## bixbyite In2O3 in Ia-3, N on O's site next to Ti on In's site, charge +1, spin 1/2, on the In site with 6 O at a mean 2.19 Å, about C1 symmetry, nucleus: In with 5 O at 2.18 to 2.21 Å and 1 N at 2.28 Å, 2.28 Å from the atom with the most spin
HSE06 results
remark: this charge is never the stable one; the isotropic part lacks core polarization
smallest-magnitude principal value of the ¹¹⁵In hyperfine tensor: -118 MHz
intermediate-magnitude principal value of the ¹¹⁵In hyperfine tensor: -122 MHz
A(¹¹⁵In) principal value (largest in magnitude): -125 MHz

## InP (indium phosphide), Mn_In, charge -1, spin 5/2, about Td symmetry, nucleus: In with 4 P at 2.55 to 2.56 Å, 8.35 Å from the atom with the most spin, mean of 12 alike
HSE06 results
remark: the isotropic part lacks core polarization
smallest-magnitude principal value of the ¹¹⁵In hyperfine tensor: 1.61 MHz
intermediate-magnitude principal value of the ¹¹⁵In hyperfine tensor: 1.61 MHz
A(¹¹⁵In) principal value (largest in magnitude): 1.85 MHz

## rutile tin dioxide in P4_2/mnm, #136, In_Sn-Al_Sn associate, charge -1, spin 1/2, about Cs symmetry, nucleus: In with 6 O at 2.11 to 2.31 Å, part of the defect, 2.31 Å from the atom with the most spin
HSE06 results
remark: the isotropic part lacks core polarization
smallest-magnitude principal value of the ¹¹⁵In hyperfine tensor: -48.0 MHz
intermediate-magnitude principal value of the ¹¹⁵In hyperfine tensor: -48.6 MHz
A(¹¹⁵In) principal value (largest in magnitude): -54.5 MHz

## InGaZnO4 (IGZO) in P2/m, #10, V_Zn-W_In associate, Ga and Zn ordered in rows, charge 0, spin 1/2, on the In site with 6 O at a mean 2.19 Å, about C1 symmetry, nucleus: In with 6 O at 2.15 to 2.22 Å, 3.32 Å from the atom with the most spin
HSE06 results
remark: sensitive to the k-mesh; rough, as it's sensitive to the k-mesh; the isotropic part lacks core polarization
smallest-magnitude principal value of the ¹¹⁵In hyperfine tensor: 190 MHz
intermediate-magnitude principal value of the ¹¹⁵In hyperfine tensor: 191 MHz
A(¹¹⁵In) principal value (largest in magnitude): 199 MHz

## Si (silicon), In_Si-C_Si associate, charge 0, spin 1/2, about Cs symmetry, nucleus: In with 1 C at 2.31 Å and 3 Si at 2.56 to 2.61 Å, part of the defect, 2.61 Å from the atom with the most spin
HSE06 results
remark: the cell is far too small for this state; the isotropic part lacks core polarization
smallest-magnitude principal value of the ¹¹⁵In hyperfine tensor: -11.1 MHz
intermediate-magnitude principal value of the ¹¹⁵In hyperfine tensor: -139 MHz
A(¹¹⁵In) principal value (largest in magnitude): -142 MHz

## monoclinic hafnium oxide, N_O-In_Hf associate, charge -1, spin 1/2, on the O site with 3 Hf at a mean 2.08 Å, about C1 symmetry, nucleus: In with 1 N at 2.11 Å and 5 O at 2.11 to 2.26 Å, part of the defect, 2.11 Å from the atom with the most spin
HSE06 results
remark: this charge is never the stable one; the isotropic part lacks core polarization
smallest-magnitude principal value of the ¹¹⁵In hyperfine tensor: -212 MHz
intermediate-magnitude principal value of the ¹¹⁵In hyperfine tensor: -222 MHz
A(¹¹⁵In) principal value (largest in magnitude): -227 MHz